First-principles data

Within r²SCAN, oP10-CrB$_4$ is found to have a N(E) within ~0.4 eV of E$_F$ of 0.108 states/eV per atom. trigonal HfNiAuAl [P$\bar{3}$m1, No. 164] was studied in GGA-PBEsol, where its V/N equals 16.0 Å3/atom. orthorhombic Ga$_4$Se$_4$TeS [Imm2, No. 44] (1/1 superlattice) was studied in BEEF-vdW, where its E$_{onset}$ (α = 10 μm⁻¹) equals 2.664 eV, its optical reflectance for 589 nm light equals 24.83 %, its refractive index at 589 nm equals 2.984, its Im(ñ) at 589 nm equals 0.080, its refractive index at 193 nm equals 1.840 and its Im(ñ) at 193 nm equals 2.032. HgAsP [I212121] was studied in GGA-PBEsol, where its V/N equals 23.5 Å3/atom. Within GGA-PBEsol, monoclinic Cs$_2$BiSbTe$_4$ [Pm, No. 6] (2/2 superlattice) (remark: doubtful) is found to have a direction-averaged hole mass m$_h$ (harmonic mean) of 1.221 mₑ. Within DFT-LDA, tetragonal MgCu$_2$SnTe$_4$ [P$\bar{4}$2m, No. 111] (remark: doubtful: it includes the strain energy of another functional's geometry) is found to have a formation energy of -0.16 eV/atom. Within HSE, Sn2Ge2SPoTe2 [Cmm2] (2 + 2 superlattice) (remark: doubtful: it includes the strain energy of another functional's geometry) is found to have a formation energy of -0.11 eV/atom. Within r2SCAN+rVV10, Ti2Co3Ir3 [R-3m] (1 + 1 superlattice) (remark: doubtful: a missing or small moment may come from starting with too little spin, or none) is found to have a N(E) within ~0.4 eV of E$_F$ of 0.972 states/eV per atom. Ba2FeRuO6 [Fm-3m] was studied in r²SCAN, where its formation energy equals -2.18 eV/atom. SmInTeSe [R3m] (1 + 1 superlattice) was studied in PET-OMat-S (machine-learned potential), where its bulk elastic modulus equals 29 GPa. Within r²SCAN, MoSi2-type Au$_2$Al [I4/mmm, No. 139] is found to have a V/N of 16.4 Å3/atom. Pd2CuNiIn4Bi2 [P3m1] (1 + 1 superlattice) was studied in r²SCAN, where its V/N equals 21.1 Å3/atom.